Simulation summary

| Formula | Functional | Remark | Fermi energy at room temperature [eV] | log10 of the solubility limit in cm⁻³ | Solute supersaturation Δμ [eV] |
|---|---|---|---|---|---|
| ZnO doped to 10^15.3 cm⁻³ with lithium, grown at 1000 °C in 10^0 bar of hydrogen with the anion chemical potential a fraction 1 of the way from the anion-poor to the anion-rich limit, and subsequently annealed at 950 °C | VASP (PBEsol with hybrid band edges) | hydrogen from H2 or its compound with the anion, whichever gives it the lower chemical potential | 1.42 | 20.61 | -1.47 |